Calculated properties

Task: estimate the r2SCAN+rVV10 result for C32H24N2O2 (C2).
Answer: volume 10 Å³/atom